Formula  System  Method  Remark  Transition level ε(0/2-) measured from the VBM [eV]
O_i in a-In-Ga-O (In:Ga = 1:5)  site that at defect charge 0 hosts a peroxo group, with two O–Ga bonds of 1.93 and 2.01 Å from one O and two of 1.94 and 2.18 Å from the other  r2SCAN  a learned potential made the glass; not checked against measurements, and a related check on crystals missed; one site in one model  0.81